With r²SCAN+rVV10, we obtain for Ruddlesden-Popper-type Sr$_3$Hf$_2$O$_7$ (zero applied stress) (remark: not checked against measurements) an energy relative to 2 perovskite SrHfO3 + 1 rock-salt SrO of 109.9 meV per formula unit.